{"compound": "rhombohedral MgMnN2", "space_group": "R-3m, no. 166", "method": "r2SCAN meta-GGA", "Mn 3d orbital occupancy per atom": 5.0, "mean energy of the filled manganese 3d states measured from the valence band edge [eV]": -3.51, "N 2p orbital occupancy per atom": 4.5, "mean energy of the filled nitrogen 2p states measured from the valence band edge [eV]": -3.42}
{"compound": "tetragonal ordered CuGa0.5Al0.5S2", "space_group": "I-4, no. 82", "method": "r2SCAN meta-GGA", "linear pressure coefficient of E_g [meV/GPa]": 64.3, "calculated ∂E_g/∂(ln V) [eV]": -5.60, "calculated derivative of the smallest direct gap with respect to ln V [eV]": -5.60, "bulk modulus under hydrostatic loading [GPa]": 87.2}
{"compound": "triclinic ZnInAlTeSe3", "space_group": "P1, no. 1", "method": "r2SCAN+rVV10", "Zn 3d orbital occupancy per atom": 10, "mean energy of the filled zinc 3d states measured from the valence band edge [eV]": -6.69, "In 5s orbital occupancy per atom": 1.1, "mean energy of the filled indium 5s states measured from the valence band edge [eV]": -6.05, "In 5p orbital occupancy per atom": 1.6, "Al 3p orbital occupancy per atom": 1.7}
{"compound": "tetragonal ScMgPt4Ga2", "space_group": "P4/mmm, no. 123", "method": "r2SCAN meta-GGA", "interband contribution to ε_2 at 0.5 eV": 28, "interband contribution to ε_2 at 0.75 eV": 22, "interband contribution to ε_2 at 1 eV": 27, "interband contribution to ε_2 at 1.25 eV": 28, "interband contribution to ε_2 at 1.5 eV": 23, "interband contribution to ε_2 at 2 eV": 16}
{"compound": "Rb2LiCaCl5", "space_group": "Cmc21", "method": "r2SCAN+rVV10", "Rb 4p orbital occupancy per atom": 6.0, "mean energy of the filled rubidium 4p states measured from the valence band edge [eV]": -8.25, "Cl 3p orbital occupancy per atom": 5.8, "mean energy of the filled chlorine 3p states measured from the valence band edge [eV]": -1.06}
{"compound": "monoclinic Rb3CeSc2S6", "space_group": "C2/m, no. 12", "method": "r2SCAN+rVV10", "mean Bader basin volume V_Bader of Rb [Å3]": 26.8, "mean Bader basin volume V_Bader of Ce [Å3]": 20.1, "mean Bader basin volume V_Bader of Sc [Å3]": 10.5, "mean Bader basin volume V_Bader of S [Å3]": 31.5}
{"compound": "hexagonal Sc2WFe3", "space_group": "P6_3/mmc, no. 194", "method": "r2SCAN meta-GGA", "unscreened free-carrier plasma energy ħω_p [eV]": 2.58, "smallest eigenvalue of the unscreened plasma frequency tensor [eV]": 2.07, "first (lowest) plasmon energy [eV]": 10.28, "plasmonic quality factor −ε_1/ε_2 at 633 nm": 0.17, "solar energy absorption of an opaque layer [%]": 40, "daylight transmittance of a 10 nm film [%]": 24}
{"compound": "tetragonal Ta4CoP", "space_group": "I422, no. 97", "method": "r2SCAN meta-GGA", "Ta 5d orbital occupancy per atom": 4.1, "centre of gravity of the occupied Ta 5d states with respect to the Fermi energy [eV]": -2.45, "Co 3d orbital occupancy per atom": 7.8, "centre of gravity of the occupied Co 3d states with respect to the Fermi energy [eV]": -2.22, "P 3p orbital occupancy per atom": 3.6, "centre of gravity of the occupied P 3p states with respect to the Fermi energy [eV]": -5.56}
{"compound": "monoclinic CsNb2PS10", "space_group": "Pc, no. 7", "method": "HSE06 hybrid DFT", "calculated minimum direct band gap [eV]": 2.48, "bandgap calculated with spin–orbit coupling (SOC) [eV]": 2.45}
{"compound": "trigonal ZrTaAlC", "space_group": "P-3m1, no. 164", "method": "r2SCAN meta-GGA", "C 2p orbital occupancy per atom": 3.2, "centre of gravity of the occupied C 2p states with respect to the Fermi energy [eV]": -4.03}
{"compound": "RbNaAgSb", "space_group": "P21/m", "method": "r2SCAN+rVV10 shifted to the HSE06 gap", "principal refractive index at 589 nm (22° from a)": 3.00, "refractive index n_b at 589 nm": 3.48, "refractive index at 38° from [001] at a wavelength of 589 nm": 4.03}
{"compound": "Pd8Zn2Bi", "space_group": "C2/m", "method": "r2SCAN meta-GGA", "unscreened free-carrier plasma energy ħω_p [eV]": 4.11, "smallest eigenvalue of the unscreened plasma frequency tensor [eV]": 3.38, "plasmonic quality factor −ε_1/ε_2 at 633 nm": 0.41, "solar energy absorption of an opaque layer [%]": 35, "daylight transmittance of a 10 nm film [%]": 25, "spectral width of the hyperbolic regime [eV]": 0.00}